Simulation summary

Within LDA, MoAsBr [R3m, no. 160] (at 0.5 GPa) is found to have a wavenumber of the lowest-lying optical phonon at the Brillouin zone centre (negative if imaginary) of 149.6 1/cm.
Within MACE-MPA-0 (machine-learned potential), PbGe7 [P3m1] is found to have a wavenumber of the lowest-lying optical phonon at the Brillouin zone centre (negative if imaginary) of 36.13 1/cm.
BaBiO₂Cl [Cmcm, no. 63] (-1% biaxial strain in the (001) plane) was studied in LDA, where its wavenumber of the lowest-lying optical phonon at the Brillouin zone centre (negative if imaginary) equals 79.38 1/cm.
An atomically thin sheet of ordered Hf₀.₅Zr₀.₅SSe (-1% biaxial strain in its plane) was studied in PET-OMat-S+D3(BJ) (machine-learned potential), where its wavenumber of the lowest-lying optical phonon at the Brillouin zone centre (negative if imaginary) equals 51.62 1/cm.